Simulation summary

Compound & Symmetry & Method & Remark & Formation energy [eV/atom] \\
\hline
monoclinic Sr$_{2}$HfZrO$_{6}$ & No. 12 & GGA-PBE & doubtful: it includes the strain energy of another functional's geometry & -3.31 \\
monoclinic CoNiGeSi & No. 4 & GGA-PBE & - & -0.33 \\